Computed values

HSE run on TiMoSi4 [C2/m, No. 12] (remark: doubtful: it includes the strain energy of another functional's geometry) finished: formation energy = -0.35 eV/atom